Calculated properties

With r2SCAN, we obtain for Mn3ScCr2O9 (manganese scandium chromium oxide) (P6_3cm, hexagonal) an energy gain of noncollinear order over the lowest collinear state of 4.4 meV per magnetic atom, a stabilisation energy of non-collinear magnetic order at fixed crystal structure of 5.8 meV per magnetic atom, an energy gain of noncoplanar order over the lowest coplanar or collinear state of 0.0 meV per magnetic atom, an energy gain of the lowest magnetic state found (collinear or noncollinear) over the trial's own order of 4.4 meV per magnetic atom, an angle between the closest noncollinear magnetic moments of 120 degrees and a net magnetisation per magnetic atom with non-collinear spins allowed of 0.00 μB.

With r2SCAN, we obtain for MnTiN2 (manganese titanium nitride) (P3m1, trigonal) an energy gain of noncollinear order over the lowest collinear state of 36.6 meV per magnetic atom, a stabilisation energy of non-collinear magnetic order at fixed crystal structure of 53.7 meV per magnetic atom, an energy gain of noncoplanar order over the lowest coplanar or collinear state of 0.0 meV per magnetic atom, an energy gain of the lowest magnetic state found (collinear or noncollinear) over the trial's own order of 36.6 meV per magnetic atom, an angle between the closest noncollinear magnetic moments of 120 degrees and a net magnetisation per magnetic atom with non-collinear spins allowed of 0.00 μB.

With r2SCAN, we obtain for intermetallic TaMn6Ir6 (Cmmm, orthorhombic) an energy gain of noncollinear order over the lowest collinear state of 49.1 meV per magnetic atom, a stabilisation energy of non-collinear magnetic order at fixed crystal structure of 40.9 meV per magnetic atom, an energy gain of noncoplanar order over the lowest coplanar or collinear state of 0.0 meV per magnetic atom, an energy gain of the lowest magnetic state found (collinear or noncollinear) over the trial's own order of 49.1 meV per magnetic atom and an energy gain of the most stable spin configuration, collinear or otherwise, over ferromagnetic alignment of 437 meV per magnetic atom.

With r²SCAN+rVV10, we obtain for FeVO3 (iron vanadium oxide) (P6_3/mmc, hexagonal) an energy gain of noncollinear order over the lowest collinear state of 0.0 meV per magnetic atom, a stabilisation energy of non-collinear magnetic order at fixed crystal structure of 0.0 meV per magnetic atom, an energy gain of noncoplanar order over the lowest coplanar or collinear state of 0.0 meV per magnetic atom, an energy gain of the lowest magnetic state found (collinear or noncollinear) over the trial's own order of 0.0 meV per magnetic atom, a net magnetisation per magnetic atom with non-collinear spins allowed of 1.64 μB and a magnetization allowing for noncollinear spins of 0.74 T.

With r2SCAN, we obtain for MnIrSi (Pnma) an energy gain of noncollinear order over the lowest collinear state of 0.0 meV per magnetic atom, a stabilisation energy of non-collinear magnetic order at fixed crystal structure of 2.6 meV per magnetic atom, an energy gain of noncoplanar order over the lowest coplanar or collinear state of 0.0 meV per magnetic atom, an energy gain of the lowest magnetic state found (collinear or noncollinear) over the trial's own order of 0.0 meV per magnetic atom, a net magnetisation per magnetic atom with non-collinear spins allowed of 0.00 μB and a magnetization allowing for noncollinear spins of 0.00 T.

Calculations on Rb2PdCr9S16 (rubidium palladium chromium sulfide) (P-1, triclinic) with r2SCAN yield an energy gain of noncollinear order over the lowest collinear state of 0.0 meV per magnetic atom, a stabilisation energy of non-collinear magnetic order at fixed crystal structure of 0.0 meV per magnetic atom, an energy gain of noncoplanar order over the lowest coplanar or collinear state of 0.0 meV per magnetic atom, an energy gain of the lowest magnetic state found (collinear or noncollinear) over the trial's own order of 0.0 meV per magnetic atom, a net magnetisation per magnetic atom with non-collinear spins allowed of 0.00 μB and a magnetization allowing for noncollinear spins of 0.00 T.

Calculations on Mn2Ge (manganese germanide) (P6_3/mmc, hexagonal) with LDA yield an energy gain of noncollinear order over the lowest collinear state of 7.2 meV per magnetic atom, a stabilisation energy of non-collinear magnetic order at fixed crystal structure of 7.0 meV per magnetic atom, an energy gain of the lowest magnetic state found (collinear or noncollinear) over the trial's own order of 13.4 meV per magnetic atom, an angle between the closest noncollinear magnetic moments of 112 degrees, a net magnetisation per magnetic atom with non-collinear spins allowed of 1.35 μB and a magnetization allowing for noncollinear spins of 0.73 T.

With r²SCAN+rVV10, we obtain for Rb2CrP2 (rubidium chromium phosphide) (C2/m, monoclinic) an energy gain of noncollinear order over the lowest collinear state of 0.0 meV per magnetic atom, a stabilisation energy of non-collinear magnetic order at fixed crystal structure of 0.0 meV per magnetic atom, an energy gain of noncoplanar order over the lowest coplanar or collinear state of 0.0 meV per magnetic atom, an energy gain of the lowest magnetic state found (collinear or noncollinear) over the trial's own order of 0.0 meV per magnetic atom, a net magnetisation per magnetic atom with non-collinear spins allowed of 0.00 μB and a magnetization allowing for noncollinear spins of 0.00 T.